tantalum monoxide (TaO) (P4/nmm), +2.4% strain along the [001] axis, no transverse cell relaxation / rSCAN / DOS near EF (about ±0.2 eV) 0.655 states/eV per atom / average electron speed at the Fermi level 3.809 10⁵ m/s
Sn2Ge3S2Se3 (R3m), ε_[0001] = -0.75%, uniaxial / GGA-PBEsol (remark: doubtful: it relaxed to a cell whose proportions differ from the given one's by over 8%; without LO-TO splitting) / highest Γ-point phonon frequency 239 cm⁻¹
BaPdO3 (C2/m) / GGA-PBEsol / mean atomic volume 14.6 Å³/atom
Na2RuClBr5 (I4mm) / HSE / mean atomic volume 34.4 Å³/atom
Ti3Mo2 (R-3m), +1% isotropic strain within the (0001) plane / HSE / calculated band gap 0.00 eV
PbCdSn2Sb4 (I-4), +0.8% biaxial strain in the (001) plane / r2SCAN+rVV10 / DOS near EF (about ±0.2 eV) 0.308 states/eV per atom / strain energy Es 0.359 meV per atom / direction-averaged in-plane stress σip (positive for tension) 0.191 GPa
ScHfNi (P4/nmm) / LDA (VWN) / DOS near EF (about ±0.2 eV) 0.962 states/eV per atom
Ba2Ga2TaNbO10 (P-1), +2.4% biaxial strain in the (001) plane, other dimensions held / r²SCAN / strain energy Es 12.78 meV per atom / direction-averaged in-plane stress σip (positive for tension) 5.854 GPa
LaC8 (P6/mmm) / HSE (remark: doubtful: it includes the strain energy of another functional's geometry) / ΔEf -0.10 eV/atom
lanthanum hafnium oxide (La2Hf2O7) (C2/m) / r²SCAN / average distance from the Hf site to its 4 nearest neighbors 1.977 angstrom
SrCu3Zn2 (P6/mmm) / SevenNet-0 (machine-learned potential) / isotropic shear modulus μ (Hill approximation) 18.14 GPa / Hill-averaged Young's modulus 49.87 GPa / elastic tensor component C11 80.79 GPa / elastic tensor component C12 53.58 GPa / elastic tensor component C13 54.43 GPa / elastic tensor component C33 123.4 GPa
InSb3STe3Se2 (Cm) / HSE06+D3(BJ) (remark: doubtful: it includes the strain energy of another functional's geometry) / excess enthalpy over a mechanical mixture of Cm InSb3STe5 and Cm InSb3SSe5 -6.575 meV per atom